Calculated properties

As(P) (next to 6 Mn and 3 Ni) in NiMnP (space group P-62m) (1 out of 9) was studied in HSE06, where its net spin moment of the cell equals 33.45 μB and its largest spin moment on one atom equals 3.623 μB.
A two-dimensional crystal of SnGeS2Se2 (space group Pm) (1L nanosheet) was studied in r²SCAN+rVV10 (remark: doubtful), where its electron affinity equals 5.5 eV.
Mg(Sn) in SnSi3Ge4 (space group P-43m) (1 out of 4) was studied in r²SCAN (remark: doubtful: the moment doesn't fit the electron count, so bands are partly filled on this k-mesh), where its net spin moment of the cell equals 0.889 μB and its largest spin moment on one atom equals 0.037 μB.
A (100) slab of Co2ThAs2 (space group P4/nmm) (thickness t = 8.3 Å) was studied in LDA (remark: doubtful: it includes the strain energy of another functional's geometry), where its surface energy equals 1.6 J/m².
Within MACE-MPA-0 (machine-learned potential), Al6Sb2PAs3 (space group Cm) is found to have a bulk modulus of 70 GPa.
Neutral La(i) in Bi3La5 (space group P6_3/mcm) (32 atoms/cell) was studied in PBEsol, where its density of states within about 0.4 eV of the Fermi level equals 0.933 states/eV per atom.
A (110) slab of SnHfO4 (space group I4_1md) (thickness t = 9.6 Å) was studied in PBEsol, where its theoretical smallest direct gap equals 2.386 eV.
ZnCd3TeSe3 (space group Amm2) was studied in Stillinger-Weber (force field), where its shear modulus (Hill average) equals 29.01 GPa, its Young's modulus (Hill average) equals 73.97 GPa, its highest zone-centre vibration of the computed cell equals 295.8 cm⁻¹, its energy of mixing from Cd3ZnTe4 and Cd3ZnSe4 in the Amm2 structure equals -5.801 meV/atom, its Poisson's ratio (Hill average) equals 0.275 and its longitudinal speed of sound in a polycrystal equals 4.046 km/s.
Within PBEsol, a (010) slab of AlY3O6 (space group Cm) (thickness t = 3.5 Å) is found to have a mean distance to the nearest neighbour of 1.972 Å, a distance between the film's outermost nuclei of 2.233 Å and a shortest distance between two atoms of 1.770 Å.
A (100) slab of TiHfN (space group Pmn2_1) (thickness t = 7.9 Å) was studied in PW91, where its density of states within about 0.2 eV of the Fermi level equals 0.817 states/eV per atom.
Within vdW-DF-cx, Pt3Ni2Y (space group Cmmm) (remark: doubtful: it includes the strain energy of another functional's geometry) is found to have an energy of formation of -0.6 eV per atom.
Within PBEsol+U, the (001) surface of TiSiO4 (space group P2/c) (8.9 Å film) (remark: doubtful: it includes the strain energy of another functional's geometry) is found to have a surface energy of 1.3 J/m².